Within DFT-PBEsol, the neutral silicon vacancy (4-fold site) in tetragonal barium zinc gallium silicide (Ba2ZnGa4Si3) [P-4m2] (calculated in a cell of 30 atoms) is found to have a density of states N(E) averaged over approximately E_F ± 0.4 eV of 0.293 states/eV per atom. Within DFT-HSE06, Hf substituting for Mo in Nb2TiMoC4 [I-4m2] (1 in 4) is found to have a density of states N(E) averaged over approximately E_F ± 0.4 eV of 0.306 states/eV per atom. triclinic barium antimonide (BaSb) [P-1] was studied in rMS-RPBEl, where its density of states N(E) averaged over approximately E_F ± 0.4 eV equals 0.248 states/eV per atom. Within DFT-PBEsol, hexagonal YbB2 (ytterbium diboride) [P6/mmm] is found to have a density of states N(E) averaged over approximately E_F ± 0.4 eV of 2.870 states/eV per atom. The neutral hydrogen interstitial in triclinic Y6BiP2Te3 [P-1] (calculated in a cell of 36 atoms) was studied in DFT-r2SCAN, where its density of states N(E) averaged over approximately E_F ± 0.4 eV equals 0.297 states/eV per atom. Within vdW-DF2, the neutral vanadium vacancy in tetragonal intermetallic V2MoRu [P4/mmm] (calculated in a cell of 32 atoms) is found to have a density of states N(E) averaged over approximately E_F ± 0.4 eV of 0.737 states/eV per atom. hexagonal intermetallic Ba5Bi3 [P6_3/mcm] was studied in mTASK, where its density of states N(E) averaged over approximately E_F ± 0.4 eV equals 0.250 states/eV per atom. Within DFT-PBEsol, a neutral Sr vacancy in SrZn3Ga2 [P6/mmm] (36-atom cell) is found to have a density of states N(E) averaged over approximately E_F ± 0.4 eV of 0.340 states/eV per atom.